Simulation summary

Crystal & Case & Functional & Remark & Result \\
\hline
Hf$_{0.5}$Zr$_{0.5}$O$_2$:(Sc,W) in the polar Pca2₁ phase, on 12.5% and 6.25% of cation sites respectively & stress-free, one quasi-random Hf13Zr13Sc4W2O64 cell, single domain, axis 1 the long one and 3 along the polarization as counted from fluorite & HSE & not checked against measurements & elastic constant C11 285 GPa; elastic constant C22 375 GPa; elastic constant C33 378 GPa; elastic constant C23 116 GPa; elastic constant C13 70 GPa; elastic constant C12 103 GPa \\
Hf$_{0.5}$Zr$_{0.5}$O$_2$:(Ba,Nb) in the polar Pca2₁ phase, on 6.25% and 12.5% of cation sites respectively & stress-free, one quasi-random Hf13Zr13Nb4Ba2O64 cell, single domain, axis 1 the long one and 3 along the polarization as counted from fluorite & LDA & not checked against measurements & elastic constant C11 355 GPa; elastic constant C22 347 GPa; elastic constant C33 335 GPa; elastic constant C23 125 GPa; elastic constant C13 115 GPa; elastic constant C12 149 GPa \\
HfO$_2$:(Sr,W) in the polar Pca2₁ phase, on 3.12% and 3.12% of cation sites respectively & stress-free, one quasi-random Hf30SrWO64 cell, single domain, axis 1 the long one and 3 along the polarization as counted from fluorite & r2SCAN+rVV10 & not checked against measurements & elastic constant C11 366 GPa; elastic constant C22 398 GPa; elastic constant C33 382 GPa; elastic constant C23 130 GPa; elastic constant C13 107 GPa; elastic constant C12 143 GPa \\
polar orthorhombic (Pca21) Hf$_{0.25}$Zr$_{0.75}$O$_2$ with Sc on 12.5% of the cation sites and compensating vacancies on 3.12% of the O sites & stress-free, one quasi-random Zr21Hf7Sc4O62 cell, single domain, axis 1 the long one and 3 along the polarization as counted from fluorite & HSE & not checked against measurements; the polar phase is strongly distorted & elastic constant C11 310 GPa; elastic constant C22 393 GPa; elastic constant C33 405 GPa; elastic constant C23 128 GPa; elastic constant C13 90 GPa; elastic constant C12 122 GPa \\
polar orthorhombic (Pca21) Hf0.5Zr0.5O2 with Gd on 12.5% of the cation sites and F on 6.25% of the anion sites & stress-free, one quasi-random Hf14Zr14Gd4O60F4 cell, single domain, axis 1 the long one and 3 along the polarization as counted from fluorite & HSE & not checked against measurements & elastic constant C11 338 GPa; elastic constant C22 380 GPa; elastic constant C33 374 GPa; elastic constant C23 129 GPa; elastic constant C13 102 GPa; elastic constant C12 133 GPa \\
w-AlN with 25% of the cation sites occupied by Mg and 25% by Zr (dopants in every other c-plane only) & stress-free, Al24Mg12Zr12N48 cell, single domain & r²SCAN & not checked against measurements & elastic constant C11 267 GPa; elastic constant C12 116 GPa; elastic constant C13 114 GPa; elastic constant C33 199 GPa; elastic constant C44 72 GPa \\